First-principles data

Within r2SCAN+rVV10, CuSbSr in P63/mmc is found to have a bulk modulus of 56 GPa.